At the vdW-DF level, the (010) surface of MgCdZn2O4 [Amm2] (11.8 Å film) shows a work function of 5.22 eV.

According to DFT (r2SCAN), NiSi2 [I4/mcm] (under +0.8% of biaxial strain in the (001) plane) has a density of states N(E) averaged over approximately EF ± 0.4 eV of 0.271 states/eV per atom.

At the PBE+rVV10L level, a Li dopant on a Rh site (LiRh) in IrRhAl4 [I4/mmm, no. 139] (1 in 4) (remark: doubtful: it includes the strain energy of another functional's geometry) shows an energy of substitution of 2.29 eV.

At the LAK level, a neutral S interstitial (S_i) in HfSSe [P3m1, no. 156] (27-atom cell, from the pure elements) (remark: doubtful: it includes the strain energy of another functional's geometry) shows an energy of formation of 2.61 eV.